Simulation summary

r²SCAN molecular dynamics run on reconstruction of clean monoclinic HfO₂(001) in which S was then put in place of O at 2.8 per nm², recoil ejection of S from the surface, kick along the outward normal to the S atom, which has 2 S-Hf bonds to the surface and is outermost, 1.06 nm² cell at 0 K (remark: not checked against measurements) finished: threshold energy for recoil ejection = 8.40 eV, recoil threshold in units of the frozen-atom removal energy = 1.06